Computed values

| formula | space group | system | method | remark | relative energy vs. P4/mmm ordering [meV atom⁻¹] |
|---|---|---|---|---|---|
| Ca2LaIn9 | I4/mmm | I4/mmm order with 67% unlike pairs | r2SCAN+SOC | doubtful: it includes the strain energy of another functional's geometry | 4.206 |
| HfTa3Nb4 | I4/mmm, tetragonal | - | GAM | doubtful: it includes the strain energy of another functional's geometry | 2.123 |
| V3MoC4 | I4/mmm | - | HSE06 | doubtful: it includes the strain energy of another functional's geometry | -4.848 |
| TiPt9Cu2 | I4/mmm, tetragonal | I4/mmm order with 67% unlike pairs | BEEF-vdW | doubtful: it includes the strain energy of another functional's geometry | 13.01 |
| Sc4Ru3Pd | I41/amd, tetragonal | - | GAM | doubtful | 1.756 |
| Fe3AlSiGe | P4/nmm, tetragonal | - | AM05 | doubtful: it includes the strain energy of another functional's geometry | -0.998 |
| CaSnS2 | Imma | - | r2SCAN | - | 23.33 |
| Sc3RhCo2 | I4/mmm, tetragonal | I4/mmm order with 67% unlike pairs | r2SCAN | doubtful: it includes the strain energy of another functional's geometry | -30.39 |
| CdHgSe2 | Fd-3m, cubic | - | HSE06 | doubtful: it includes the strain energy of another functional's geometry | 19.59 |
| CaYSe2 | R-3m, rhombohedral | - | PET-OMat-S (machine-learned potential) | - | -4.902 |
| Ta2Ag9Ni | I4/mmm, tetragonal | I4/mmm order with 67% unlike pairs | r2SCAN+rVV10 | doubtful: it includes the strain energy of another functional's geometry | 22.52 |
| Cu9In2Ge | I4/mmm, tetragonal | I4/mmm order with 56% unlike pairs | HSE06 | doubtful: it includes the strain energy of another functional's geometry | 4.027 |
| Sc2AsSb | Imma | - | HSE06 | doubtful: it includes the strain energy of another functional's geometry | -23.94 |